Simulation summary

1. bare Ru(0001) surface, reaction MoO2Cl* → MoO2* + Cl* (further dissociation; following MoO2Cl2 → MoO2Cl* + Cl*; the grafted Mo is bonded to three Ru of the surface), slab model with a 1.01 nm² lateral cell: r2SCAN+rVV10 (remark: not checked against measurements) E$_{rxn}$ 0.29 eV, reaction energy to the product at the most stable site found 0.23 eV